amorphous mixed oxide of indium, gallium and zinc in the atomic proportions 5:1:3, O atom (bonded to 3 In; to 4 In without the defect; 3.01 Å from the defect) at an O vacancy (charge +2; the missing O was bonded to 2 In and 2 Zn; nearest metals Zn at 2.4 Å, In at 2.6 Å, Zn at 2.6 Å, In at 2.7 Å and In at 3.3 Å)
functional: r²SCAN
remark: not checked against measurements; a learned potential made the glass; includes a lasting rearrangement of the glass; without the cell's charged background, about 0.2 eV higher per unit of positive charge; with the core hole its sign may differ
initial-state O 1s binding-energy shift (relative to its element's mean in the defect-free film): -0.04 eV
initial-state O 1s binding-energy shift (relative to the same atom without the defect): -0.34 eV

amorphous mixed oxide of indium, gallium and zinc in the atomic proportions 5:1:6, O atom (bonded to 1 In and 3 Zn; 3.14 Å from the defect) (the lower in shift of 2 such) at an O vacancy (charge 0; the missing O was bonded to 1 In, 1 Ga and 2 Zn; nearest metals Ga at 1.4 Å, Zn at 1.6 Å, Zn at 1.7 Å, In at 2.7 Å and Zn at 3.3 Å)
functional: r²SCAN
remark: not checked against measurements; a learned potential made the glass; with the core hole its sign may differ
initial-state O 1s binding-energy shift (relative to its element's mean in the defect-free film): 0.15 eV
initial-state O 1s binding-energy shift (relative to the same atom without the defect): 0.03 eV

amorphous ternary oxide containing gallium and zinc in a mole ratio of 1 to 2, O atom (bonded to 1 Ga and 2 Zn; 3.19 Å from the defect) at an O vacancy holding two H (charge +2; as one H on metal and a hydroxyl; the missing O was bonded to 1 Ga and 3 Zn; nearest metals Ga at 1.7 Å, Zn at 2.1 Å, Zn at 2.3 Å, Zn at 2.9 Å and Ga at 3.4 Å)
functional: r²SCAN
remark: not checked against measurements; a learned potential made the glass; without the cell's charged background, about 0.2 eV higher per unit of positive charge; with the core hole its sign may differ
initial-state O 1s binding-energy shift (relative to its element's mean in the defect-free film): 0.71 eV
initial-state O 1s binding-energy shift (relative to the same atom without the defect): 0.45 eV

amorphous ternary oxide containing gallium and zinc in a mole ratio of 2 to 1, O atom (bonded to 2 Ga and 1 Zn; 3.39 Å from the defect) at interstitial H (charge -1; as a hydroxyl; nearest metals Ga at 2.4 Å, Zn at 2.4 Å, Zn at 2.5 Å, Ga at 3.0 Å and Ga at 3.4 Å)
functional: r²SCAN
remark: not checked against measurements; a learned potential made the glass; metals trap two of the electrons; includes a lasting rearrangement of the glass; without the cell's charged background, about 0.2 eV higher per unit of positive charge; with the core hole its sign may differ
initial-state O 1s binding-energy shift (relative to its element's mean in the defect-free film): 0.25 eV
initial-state O 1s binding-energy shift (relative to the same atom without the defect): 0.23 eV

amorphous mixed oxide of indium, gallium and zinc in the atomic proportions 3:1:1, O atom (bonded to 2 In, 1 Ga and 1 Zn; 3.76 Å from the defect) at interstitial H (charge +1; as a hydroxyl; nearest metals In at 2.4 Å, Zn at 2.6 Å, In at 2.6 Å, In at 2.9 Å and Ga at 3.0 Å)
functional: r²SCAN
remark: not checked against measurements; a learned potential made the glass; without the cell's charged background, about 0.2 eV higher per unit of positive charge; with the core hole its sign may differ
initial-state O 1s binding-energy shift (relative to its element's mean in the defect-free film): -0.11 eV
initial-state O 1s binding-energy shift (relative to the same atom without the defect): 0.04 eV

amorphous mixed oxide of indium, gallium and zinc in the atomic proportions 1:3:2, O atom (bonded to 1 In and 2 Ga; 2.83 Å from the defect) at interstitial H (charge -1; as H on metal; nearest metals Ga at 1.6 Å, Zn at 1.8 Å, Ga at 3.1 Å, In at 3.2 Å and Ga at 3.3 Å)
functional: r²SCAN
remark: not checked against measurements; a learned potential made the glass; usually not the lowest form at this charge; without the cell's charged background, about 0.2 eV higher per unit of positive charge; with the core hole its sign may differ
initial-state O 1s binding-energy shift (relative to its element's mean in the defect-free film): -0.28 eV
initial-state O 1s binding-energy shift (relative to the same atom without the defect): -0.12 eV

amorphous mixed oxide of indium, gallium and zinc in the atomic proportions 1:4:1, O atom (neighbours Ga at 1.82 Å (which has 4 O), Ga at 1.85 Å (4 O), Zn at 2.22 Å (5 O)), defect-free, quenched sample 5
functional: r²SCAN
remark: not checked against measurements; a learned potential made the glass
initial-state O 1s binding-energy shift (relative to its element's mean in the defect-free film): 0.25 eV

amorphous ternary oxide containing gallium and zinc in a mole ratio of 5 to 1, O atom (bonded to 3 Ga; 2.58 Å from the defect) at an O vacancy (charge 0; the missing O was bonded to 3 Ga; nearest metals Ga at 1.5 Å, Ga at 1.6 Å, Ga at 2.8 Å, Ga at 3.1 Å and Ga at 3.7 Å)
functional: r²SCAN
remark: not checked against measurements; a learned potential made the glass; with the core hole its sign may differ
initial-state O 1s binding-energy shift (relative to its element's mean in the defect-free film): -0.11 eV
initial-state O 1s binding-energy shift (relative to the same atom without the defect): 0.06 eV

amorphous In-Zn oxide (In:Zn = 2:1), O atom (bonded to 4 In; 2.98 Å from the defect) at interstitial H (charge +1; as a hydroxyl; nearest metals In at 2.6 Å, In at 2.7 Å, In at 2.8 Å, In at 2.9 Å and In at 3.0 Å)
functional: r²SCAN
remark: not checked against measurements; a learned potential made the glass; without the cell's charged background, about 0.2 eV higher per unit of positive charge; with the core hole its sign may differ
initial-state O 1s binding-energy shift (relative to its element's mean in the defect-free film): 0.64 eV
initial-state O 1s binding-energy shift (relative to the same atom without the defect): 0.14 eV

amorphous mixed oxide of indium, gallium and zinc in the atomic proportions 3:2:1, O atom (bonded to 2 In and 1 Ga; 3.06 Å from the defect) at an O vacancy (charge 0; the missing O was bonded to 3 In and 1 Ga; nearest metals Ga at 1.6 Å, In at 2.0 Å, In at 2.6 Å, In at 2.6 Å and In at 3.6 Å)
functional: r²SCAN
remark: not checked against measurements; a learned potential made the glass; with the core hole its sign may differ
initial-state O 1s binding-energy shift (relative to its element's mean in the defect-free film): -0.65 eV
initial-state O 1s binding-energy shift (relative to the same atom without the defect): -0.25 eV

amorphous In-Ga oxide (In:Ga = 1:2), O atom (bonded to 3 Ga; 3.04 Å from the defect) at an O vacancy (charge 0; the missing O was bonded to 1 In and 3 Ga; nearest metals Ga at 1.6 Å, Ga at 1.7 Å, Ga at 2.3 Å, In at 2.7 Å and Ga at 3.2 Å)
functional: r²SCAN
remark: not checked against measurements; a learned potential made the glass; with the core hole its sign may differ
initial-state O 1s binding-energy shift (relative to its element's mean in the defect-free film): -0.40 eV
initial-state O 1s binding-energy shift (relative to the same atom without the defect): -0.21 eV

amorphous ternary oxide containing indium and gallium in a mole ratio of 1 to 5, O atom (bonded to 1 In and 2 Ga; 1.70 Å from the defect) at interstitial H (charge +1; as a hydroxyl; nearest metals Ga at 2.4 Å, In at 2.6 Å, Ga at 2.7 Å, Ga at 2.9 Å and Ga at 3.0 Å)
functional: r²SCAN
remark: not checked against measurements; a learned potential made the glass; without the cell's charged background, about 0.2 eV higher per unit of positive charge; with the core hole its sign may differ
initial-state O 1s binding-energy shift (relative to its element's mean in the defect-free film): -0.16 eV
initial-state O 1s binding-energy shift (relative to the same atom without the defect): 0.26 eV